Computed values

Crystal & Space group & System & Method & Remark & Result \\
\hline
Al$_3$Sc (scandium trialuminide) & Pm-3m, cubic & 1/2[1-10](111) slip, cut between adjacent atomic planes with a spacing of 2.36 Å & DFT-r2SCAN & not checked against measurements & unstable stacking-fault energy, also relaxed sideways 731 mJ/m²; normalized displacement at the GSFE curve maximum, with sideways relaxation also allowed 0.76 \\
Ni$_2$Si (dinickel silicide) & Pnma, orthorhombic & slip along [100] on the (001) plane, spacing of the two atomic layers either side of the cut: 0.64 Å, lattice constants in the order b < a < c & PBEsol on r2SCAN geometries & not checked against measurements & γ$_{us}$ (normal relaxation only) 1520 mJ/m² \\
CdTe (cadmium telluride) & F-43m, cubic & 1/2[1-10](111) slip, shuffle-set slip, in-plane biaxial strain of −2% (negative = compressive) & DFT-r2SCAN & not checked against measurements & γ$_{us}$ (normal relaxation only) 445 mJ/m²; u$_{max}$/u$_{slip}$ on the γ-line, with relaxation only perpendicular to the slip plane 0.5; ideal shear strength (atoms relaxed only normal to the slip plane) 3.34 GPa \\
BAs (boron arsenide) & F-43m, cubic & 1/2[1-10](111) slip, glide set & HSE06 on r2SCAN geometries & not checked against measurements & unstable stacking-fault energy, also relaxed sideways 2614 mJ/m² \\
PbTe (lead telluride) & Fm-3m, cubic & 1/2[1-10](111) slip & DFT-r2SCAN & not checked against measurements; the crystal is soft or unstable, so it depends on the cell's height & unstable stacking-fault energy, also relaxed sideways 260 mJ/m²; normalized displacement at the GSFE curve maximum, with sideways relaxation also allowed 0.6 \\
SiC (silicon carbide) & P6$_3$mc, hexagonal & 1/3[-1100](0001) slip, 4H, glide-set plane, ε$_{zz}$ = +3% (z along the plane normal, tension positive), enthalpy at the corresponding fixed σ$_{zz}$ & PBEsol on r2SCAN geometries & not checked against measurements & γ$_{us}$ (normal relaxation only) 2798 mJ/m²; generalized stacking fault energy (GSFE) at the end of the slip path, relaxed only normal to the fault plane 16.6 mJ/m² \\
InP (indium phosphide) & F-43m, cubic & 1/2[1-10](111) slip, shuffle plane, 3% tension along the slip-plane normal, work done against that constant stress included & HSE06 on r2SCAN geometries & not checked against measurements; the cell has little or no gap & γ$_{us}$ (normal relaxation only) 1069 mJ/m² \\
AlP (aluminum phosphide) & F-43m, cubic & 1/2[1-10](111) slip, on the shuffle plane & DFT-r2SCAN & not checked against measurements & unstable stacking-fault energy, also relaxed sideways 1277 mJ/m²; normalized displacement at the GSFE curve maximum, with sideways relaxation also allowed 0.5 \\
Ru (ruthenium) & P6$_3$/mmc, hexagonal & 1/3[-12-10](10-10) slip, compressed by 3% perpendicular to the plane, with the work term for that constant stress included & RPBE on r2SCAN geometries & not checked against measurements & γ$_{us}$ (normal relaxation only) 1499 mJ/m² \\
Ta (tantalum) & Im-3m, cubic & 1/2[1-11](110) slip & LDA on r2SCAN geometries & not checked against measurements & γ$_{us}$ (normal relaxation only) 767 mJ/m² \\
Ti & P63/mmc & slip by 1/3[-12-10] on (10-10), under 2% tensile biaxial strain in the plane & PBEsol on r2SCAN geometries & not checked against measurements & unstable stacking-fault energy, also relaxed sideways 347 mJ/m² \\
CdSe (cadmium selenide) & P6$_3$mc, hexagonal & slip along [0001] on the (10-10) plane, cut between adjacent atomic planes with a spacing of 2.51 Å & PBEsol on r2SCAN geometries & not checked against measurements; a relaxation didn't converge; the crystal came apart on this path, so it's no barrier to slip & γ$_{us}$ (normal relaxation only) 977 mJ/m² \\
ZnS & F-43m & slip by 1/2[1-10] on (111), in the shuffle set, under 3% tensile strain along the plane's normal, counting the work against that constant stress & LDA on r2SCAN geometries & not checked against measurements & unstable stacking-fault energy, also relaxed sideways 912 mJ/m² \\
C (carbon) & Fd-3m, cubic & 1/2[1-10](111) slip, on the shuffle plane & DFT-r2SCAN & not checked against measurements & γ$_{us}$ (normal relaxation only) 9131 mJ/m²; u$_{max}$/u$_{slip}$ on the γ-line, with relaxation only perpendicular to the slip plane 0.5; ideal shear strength (atoms relaxed only normal to the slip plane) 134.45 GPa \\
InN (indium nitride) & P6$_3$mc, hexagonal & 1/3[1-100](0001) slip, glide set, n = 10×10²⁰ cm⁻³ & HSE06 on r2SCAN geometries & not checked against measurements; the cell has little or no gap & γ$_{us}$ (normal relaxation only) 1443 mJ/m²; generalized stacking fault energy (GSFE) at the end of the slip path, relaxed only normal to the fault plane 85.4 mJ/m² \\
SnO$_2$ (tin dioxide) & P4$_2$/mnm, tetragonal & slip along [10-1] on the (101) plane, cut between adjacent atomic planes with a spacing of 1.03 Å & LDA on r2SCAN geometries & not checked against measurements & unstable stacking-fault energy, also relaxed sideways 3127 mJ/m² \\
RhAl (rhodium aluminide) & Pm-3m, cubic & 1/2[1-11](110) slip & DFT-r2SCAN & not checked against measurements; the energy rises all the way to the end & γ$_{us}$ (normal relaxation only) 1314 mJ/m²; u$_{max}$/u$_{slip}$ on the γ-line, with relaxation only perpendicular to the slip plane 1 \\
Ge & P63/mmc & slip by [0001] on (10-10), between atomic planes 2.31 Å apart & LDA on r2SCAN geometries & not checked against measurements & γ$_{us}$ (normal relaxation only) 1054 mJ/m² \\
Os (osmium) & P6$_3$/mmc, hexagonal & 1/3[-1-123](11-22) slip & LDA on r2SCAN geometries & not checked against measurements & γ$_{us}$ (normal relaxation only) 3403 mJ/m² \\
ZnTe (zinc telluride) & F-43m, cubic & 1/6[11-2](111) slip, twinning GSFE path, glide set, starting from a crystal with an intrinsic stacking fault on the adjacent plane & PBEsol on r2SCAN geometries & not checked against measurements & γ$_{us}$ (normal relaxation only, referenced to perfect crystal) 671 mJ/m²; total fault energy after complete slip with respect to the perfect lattice (normal relaxation only) 22.9 mJ/m² \\
Ir$_3$Ta & Pm-3m, cubic & 1/2[1-10](111) slip, cut between adjacent atomic planes with a spacing of 2.25 Å & PBEsol on r2SCAN geometries & not checked against measurements & γ$_{us}$ (normal relaxation only) 1861 mJ/m²; generalized stacking fault energy (GSFE) at the end of the slip path, relaxed only normal to the fault plane 875 mJ/m² \\
AlAs (aluminum arsenide) & F-43m, cubic & 1/2[1-10](111) slip, shuffle-set slip, in-plane biaxial strain of −2% (negative = compressive) & LDA on r2SCAN geometries & not checked against measurements & unstable stacking-fault energy, also relaxed sideways 861 mJ/m² \\
CdS & P63mc & slip by 1/3[-12-10] on (10-10), between atomic planes 2.40 Å apart & DFT-r2SCAN & not checked against measurements & unstable stacking-fault energy, also relaxed sideways 552 mJ/m²; normalized displacement at the GSFE curve maximum, with sideways relaxation also allowed 0.5 \\
Cd (cadmium) & P6$_3$/mmc, hexagonal & 1/3[2-1-10](0001) slip & LDA on r2SCAN geometries & not checked against measurements & γ$_{us}$ (normal relaxation only) 169 mJ/m² \\